Crystal; Symmetry; Case; Functional; Remark; Result
Sc2HgS2Te2; R3m; -; SCAN; -; theoretical band gap 0.28 eV
cobalt nickel germanide (CoNiGe2); Pmc21; +1% strain along [010], no Poisson relaxation; LDA; -; "density of states within about 0.2 eV of the Fermi level 0.340 states/eV per atom; energy relative to the unstrained cell 0.933 meV/atom; uniaxial stress, positive in tension 2.317 GPa"
BiSbSTe2; R3m; -; LDA; -; volume 28.6 Å³/atom
magnesium zinc oxide (MgZn2O3); Cmc21; strained +4.5% in shear between [010] and [100]; rigid-ion Morse (force field); -; "energy relative to the unstrained cell 2.494 meV/atom; shear stress 1.512 GPa"
cubic aluminium fluoride; -; -3% (001) biaxial strain; GGA-PBEsol; -; "energy relative to the unstrained cell 26.75 meV/atom; mean in-plane stress, positive in tension -12.15 GPa"
strontium tungsten oxide (Sr2WO5); C2/m; -; GGA-PBEsol; doubtful; hole mass (harmonic mean over directions) 3.208 m_e
GeSi2O6; C222; -; HSE; -; theoretical smallest direct gap 6.610 eV
MoSeTe; P3m1; +1.5% biaxial strain in the (0001) plane; PET-OMat-S+D3(BJ) (machine-learned potential); -; "energy relative to the unstrained cell 5.281 meV/atom; mean in-plane stress, positive in tension 2.518 GPa"